amorphous Al2O3-ZrO2-La2O3 (molar ratio 36.6:47.3:16) was studied in r2SCAN+rVV10 (remark: a learned potential made the glass; this method failed its lab check; its conductivities tend to be low), where its thermal conductivity at 600 K from Allen-Feldman theory equals 1.09 W/(m·K).

Within r2SCAN+rVV10, amorphous HfO2-Al2O3-ZrO2 (molar ratio 70.3:9.9:19.8) (remark: a learned potential made the glass; this method failed its lab check; its conductivities tend to be low) is found to have a thermal conductivity at 600 K from Allen-Feldman theory of 1.04 W/(m·K).

Within r2SCAN+rVV10, amorphous Ca50Si50 oxide (remark: a learned potential made the glass; this method failed its lab check; its conductivities tend to be low) is found to have a thermal conductivity at 100 K from Allen-Feldman theory of 0.470 W/(m·K), a thermal conductivity at 150 K from Allen-Feldman theory of 0.625 W/(m·K), a thermal conductivity at 200 K from Allen-Feldman theory of 0.720 W/(m·K), a thermal conductivity at 250 K from Allen-Feldman theory of 0.783 W/(m·K), a thermal conductivity at 400 K from Allen-Feldman theory of 0.885 W/(m·K) and a thermal conductivity at 500 K from Allen-Feldman theory of 0.920 W/(m·K).

Within r2SCAN+rVV10, amorphous In2O3-ZnO (43.8 mol% ZnO, balance In2O3) (remark: a learned potential made the glass; this method failed its lab check; its conductivities tend to be low) is found to have a thermal conductivity at 100 K from Allen-Feldman theory of 0.464 W/(m·K), a thermal conductivity at 150 K from Allen-Feldman theory of 0.601 W/(m·K), a thermal conductivity at 200 K from Allen-Feldman theory of 0.695 W/(m·K), a thermal conductivity at 250 K from Allen-Feldman theory of 0.758 W/(m·K), a thermal conductivity at 400 K from Allen-Feldman theory of 0.851 W/(m·K) and a thermal conductivity at 500 K from Allen-Feldman theory of 0.878 W/(m·K).

amorphous SnO2-In2O3-SiO2 (molar ratio 85.1:6.4:8.5) was studied in r2SCAN+rVV10 (remark: a learned potential made the glass; this method failed its lab check; its conductivities tend to be low), where its thermal conductivity at 100 K from Allen-Feldman theory equals 0.417 W/(m·K), its thermal conductivity at 150 K from Allen-Feldman theory equals 0.555 W/(m·K), its thermal conductivity at 200 K from Allen-Feldman theory equals 0.650 W/(m·K), its thermal conductivity at 250 K from Allen-Feldman theory equals 0.717 W/(m·K), its thermal conductivity at 400 K from Allen-Feldman theory equals 0.822 W/(m·K) and its thermal conductivity at 500 K from Allen-Feldman theory equals 0.854 W/(m·K).

amorphous SnO2-In2O3-ZnO (14.9 mol% In2O3 and 13.8 mol% ZnO, balance SnO2) was studied in r2SCAN+rVV10 (remark: a learned potential made the glass; this method failed its lab check; its conductivities tend to be low), where its thermal conductivity at 100 K from Allen-Feldman theory equals 0.433 W/(m·K), its thermal conductivity at 150 K from Allen-Feldman theory equals 0.575 W/(m·K), its thermal conductivity at 200 K from Allen-Feldman theory equals 0.673 W/(m·K), its thermal conductivity at 250 K from Allen-Feldman theory equals 0.742 W/(m·K), its thermal conductivity at 400 K from Allen-Feldman theory equals 0.849 W/(m·K) and its thermal conductivity at 500 K from Allen-Feldman theory equals 0.881 W/(m·K).

amorphous Sn66Hf18In16 oxide was studied in r2SCAN+rVV10 (remark: a learned potential made the glass; this method failed its lab check; its conductivities tend to be low), where its thermal conductivity at 600 K from Allen-Feldman theory equals 0.947 W/(m·K).

amorphous SiO2-Li2O-Na2O (molar ratio 77.3:15.3:7.4) was studied in r2SCAN+rVV10 (remark: a learned potential made the glass; this method failed its lab check; its conductivities tend to be low), where its thermal conductivity at 100 K from Allen-Feldman theory equals 0.461 W/(m·K), its thermal conductivity at 150 K from Allen-Feldman theory equals 0.643 W/(m·K), its thermal conductivity at 200 K from Allen-Feldman theory equals 0.769 W/(m·K), its thermal conductivity at 250 K from Allen-Feldman theory equals 0.859 W/(m·K), its thermal conductivity at 400 K from Allen-Feldman theory equals 1.01 W/(m·K) and its thermal conductivity at 500 K from Allen-Feldman theory equals 1.07 W/(m·K).

amorphous Si64C17N11O8 (2.235 g/cc) was studied in r2SCAN+rVV10 (remark: a learned potential made the glass; this method failed its lab check; its conductivities tend to be low), where its thermal conductivity at 600 K from Allen-Feldman theory equals 0.783 W/(m·K).

Within r2SCAN+rVV10, amorphous HfO2-ZrO2-BaO (molar ratio 59:35:6) (remark: a learned potential made the glass; this method failed its lab check; its conductivities tend to be low) is found to have a thermal conductivity at 100 K from Allen-Feldman theory of 0.404 W/(m·K), a thermal conductivity at 150 K from Allen-Feldman theory of 0.562 W/(m·K), a thermal conductivity at 200 K from Allen-Feldman theory of 0.680 W/(m·K), a thermal conductivity at 250 K from Allen-Feldman theory of 0.766 W/(m·K), a thermal conductivity at 400 K from Allen-Feldman theory of 0.901 W/(m·K) and a thermal conductivity at 500 K from Allen-Feldman theory of 0.943 W/(m·K).

Within r2SCAN+rVV10, amorphous Al2O3-TiO2 (molar ratio 55:45) (remark: a learned potential made the glass; this method failed its lab check; its conductivities tend to be low) is found to have a thermal conductivity at 100 K from Allen-Feldman theory of 0.547 W/(m·K), a thermal conductivity at 150 K from Allen-Feldman theory of 0.862 W/(m·K), a thermal conductivity at 200 K from Allen-Feldman theory of 1.10 W/(m·K), a thermal conductivity at 250 K from Allen-Feldman theory of 1.28 W/(m·K), a thermal conductivity at 400 K from Allen-Feldman theory of 1.58 W/(m·K) and a thermal conductivity at 500 K from Allen-Feldman theory of 1.68 W/(m·K).

Within r2SCAN+rVV10, amorphous Sn44Al30Si14In12 oxide (remark: a learned potential made the glass; this method failed its lab check; its conductivities tend to be low) is found to have a thermal conductivity at 100 K from Allen-Feldman theory of 0.410 W/(m·K), a thermal conductivity at 150 K from Allen-Feldman theory of 0.562 W/(m·K), a thermal conductivity at 200 K from Allen-Feldman theory of 0.671 W/(m·K), a thermal conductivity at 250 K from Allen-Feldman theory of 0.748 W/(m·K), a thermal conductivity at 400 K from Allen-Feldman theory of 0.873 W/(m·K) and a thermal conductivity at 500 K from Allen-Feldman theory of 0.913 W/(m·K).

Within r2SCAN+rVV10, amorphous Si95N5 at 2.368 g/cm³ (remark: a learned potential made the glass; this method failed its lab check; its conductivities tend to be low) is found to have a thermal conductivity at 600 K from Allen-Feldman theory of 0.841 W/(m·K).

amorphous Si0.95Zr0.05O1.38N0.41 was studied in r2SCAN+rVV10 (remark: a learned potential made the glass; this method failed its lab check; its conductivities tend to be low), where its thermal conductivity at 600 K from Allen-Feldman theory equals 1.20 W/(m·K).

Within r2SCAN+rVV10, amorphous Si0.76Ca0.24O0.67N0.73 (remark: a learned potential made the glass; this method failed its lab check; its conductivities tend to be low) is found to have a thermal conductivity at 100 K from Allen-Feldman theory of 0.448 W/(m·K), a thermal conductivity at 150 K from Allen-Feldman theory of 0.664 W/(m·K), a thermal conductivity at 200 K from Allen-Feldman theory of 0.820 W/(m·K), a thermal conductivity at 250 K from Allen-Feldman theory of 0.934 W/(m·K), a thermal conductivity at 400 K from Allen-Feldman theory of 1.13 W/(m·K) and a thermal conductivity at 500 K from Allen-Feldman theory of 1.20 W/(m·K).

Within r2SCAN+rVV10, amorphous Al2O3-B2O3-SiO2 (molar ratio 45:21.7:33.3) (remark: a learned potential made the glass; this method failed its lab check; its conductivities tend to be low) is found to have a thermal conductivity at 600 K from Allen-Feldman theory of 1.19 W/(m·K).